DFT results

- Ba6IrAu (space group C2/m, no. 12): r²SCAN+rVV10 stiffness matrix element C11 30.6 GPa, stiffness matrix element C12 5.4 GPa, stiffness matrix element C13 11.5 GPa, stiffness matrix element C22 16.8 GPa, stiffness matrix element C23 5.2 GPa, stiffness matrix element C33 27.4 GPa
- Sc2CrSi2 (space group C2/m, no. 12): r2SCAN partial DOS of Sc 3d states at E_F per eV and Sc atom 0.65, partial DOS of Cr 3d states at E_F per eV and Cr atom 0.66, partial DOS of Si 3p states at E_F per eV and Si atom 0.13
- iridium tetrafluoride (space group Fdd2, no. 43): HSE06 maximum absolute local magnetic moment on Ir (atomic-sphere integration) 0.48 μB, maximum absolute local magnetic moment on F (atomic-sphere integration) 0.10 μB
- C7H6N4O4 (space group P-1, no. 2): r²SCAN+rVV10 electron mass 28° off the a-axis 2.4 mₑ, m_e* (18° from [111]) 5.1 mₑ, m_e* (2° from [11−1]) 11 mₑ
- WCr2Ga (space group P4/mmm, no. 123): r2SCAN total magnetic moment per atom 0.72 Bohr magnetons per atom
- Sc8CP3S4 (space group R-3m, no. 166): r2SCAN atomic volume 17.6 Å³ per atom
- Ba5Mg (space group P4/mmm, no. 123): r2SCAN (remark: metallic, and in good metals electrons carry most of the heat) bulk/shear modulus ratio 1.44, longitudinal wave speed c_L 2.40 km s⁻¹, sound velocity v_T (shear mode) 1.44 km s⁻¹, average sound velocity 1.59 km s⁻¹, T_Debye 122 K, κ_L,min 0.19 W/m·K
- AgNb2Te4 (space group Pm): r²SCAN+rVV10 ΔH_f -0.45 eV atom⁻¹
- ZrSb4O12 (space group I4/mmm, no. 139): r2SCAN first-neighbor distance r(Sb–O) 1.93 Å, first-neighbor distance r(Zr–O) 2.24 Å
- LiScSi2O6 (space group C2/c, no. 15): r2SCAN bulk/shear modulus ratio 1.70, longitudinal wave speed c_L 8.08 km s⁻¹, sound velocity v_T (shear mode) 4.64 km s⁻¹, average sound velocity 5.16 km s⁻¹, T_Debye 689 K, κ_L,min 1.9 W/m·K
- Ca2CoGe2 (space group C2/m, no. 12): r2SCAN first-neighbor distance r(Co–Ge) 2.41 Å, first-neighbor distance r(Ca–Ge) 2.98 Å
- Ba2AlSnS5 (space group Cmc21): r²SCAN+rVV10 ΔH_f -1.61 eV atom⁻¹
- Ca3Ag8Zn (space group R3m, no. 160): r2SCAN color coordinate L* 88, CIE 1976 a* coordinate 1, yellowness (b*) 9, C* (CIELAB color) 9
- MgRuNbO6 (space group P42nm, no. 102): r2SCAN calculated band gap 1.16 eV
- Ba2SnSb2 (space group Cmc21, no. 36): r²SCAN+rVV10 energy above the ground-state hull 3 meV/atom, cohesive energy 3.70 eV atom⁻¹, density 5.58 g/cm^3, E_form (SOC) -0.997 eV atom⁻¹
- Y6PdSi2 (space group P-62m, no. 189): r2SCAN (remark: metallic, and in good metals electrons carry most of the heat) bulk/shear modulus ratio 2.14, longitudinal wave speed c_L 4.67 km s⁻¹, sound velocity v_T (shear mode) 2.50 km s⁻¹, average sound velocity 2.80 km s⁻¹, T_Debye 283 K, κ_L,min 0.62 W/m·K